Calculated properties

- N on O's site in amorphous In-Ga-Zn oxide (In:Ga:Zn = 4:1:1), charge +1, as N bonded to an O, with O bonded to In at 2.25 Å, In at 2.35 Å, In at 2.57 Å, and N bonded to Ga at 1.94 Å, In at 2.22 Å, In at 2.30 Å: r²SCAN (remark: a learned potential made the glass) d(O–N) 1.531 Å, highest harmonic vibrational frequency of the defect atoms (host fixed) 737 cm⁻¹, Bader effective charge of that O -0.89 e, Bader effective charge of that N -0.90 e
- intermediate in the aqueous oxidation of the Ge-Ge bond of GeH2F-GeH3 (a cluster model of germanium) by H2O2, 3 further explicit waters, etchant at 1 mol/L, multistep oxidation; at this point: adduct: ωB97M-V/SMD//B3LYP-D4 Wiberg bond order (WBO) of the germanium–germanium bond to the leaving group 0.95, IAO charge on the central Ge atom 0.70 e, intrinsic atomic orbital (IAO) charge of the departing germanium 0.24 e, WBI(Ge–O, new bond) 0.45
- gaseous Ge(O)Me, name: methyloxogermanium: ωB97M-V//ωB97X-D3(BJ) (remark: not checked against measurements) adiabatic ionisation potential (AIP) 8.04 eV, VEA 1.84 eV, EA_ad 2.09 eV, vertical detachment energy of the anion 2.15 eV
- α-cristobalite SiO₂(101) with a surface F concentration of 4.9 × 10¹⁴ atoms/cm², etch step (*O)3SiF + HF(g) + HF(g) → (*O)2SiF2 + *OH + HF(g) (HF breaking the Si-O back bond, with a second HF as the proton's relay), simulation cell of 1.63 nm²: r2SCAN+rVV10 Si-F distance at the transition state (a bond that the reaction forms) 1.85 Å, F-H distance at the transition state (a bond that the reaction forms) 1.10 Å, O-H distance at the transition state (a bond that the reaction forms) 1.16 Å, F-H distance at the transition state (a bond that the reaction breaks, shorter of two) 1.19 Å, F-H distance at the transition state (a bond that the reaction breaks, longer of two) 1.19 Å, silicon–oxygen separation in the transition state for the bond that breaks 1.75 Å
- Cl atom loss from gaseous VCl₃I to form VCl₂I: ωB97M-V//ωB97X-D3(BJ) (remark: not checked against measurements; unsure, as CCSD(T) disagrees) 0 K bond dissociation energy 2.86 eV
- AlCl₃ adsorption complex on clean Ni(100), molecularly adsorbed at 1.04 per nm²: vdW-DF2 (remark: the same calculation in r2SCAN+rVV10 missed its lab check; at best metastable, as a reacted form is lower in r2SCAN+rVV10) ΔE_ads relative to ½ Al₂Cl₆(g) -0.88 eV
- monoclinic ZrO₂ in No. 14, (C(O)–C(O)) defect complex, charge 0, at a 4-fold site of O and a 3-fold site of O, C1 symmetry, atom: the other of the defect's two C, with 1 C and 3 Zr as neighbours: r²SCAN largest principal self-force constant with all other atoms frozen 45.0 eV/Å², on-site force constant along the intermediate principal axis (all other atoms fixed) 22.7 eV/Å², lowest eigenvalue of the single-atom Hessian (all other atoms frozen) 6.12 eV/Å²
- gaseous BCl2(NMe2), name: dichloro(dimethylamino)borane: CCSD(T)//ωB97X-D3(BJ) (remark: not checked against measurements) adiabatic ionisation potential (AIP) 9.22 eV